Experiment gives GaAs (zinc-blende, F-43m) a surface energy of 0.86 J/m² ((110) face). When the 4H-gallium arsenide(10-10) surface is calculated with DFT (LDA), the E_surf is 0.9 J m-2.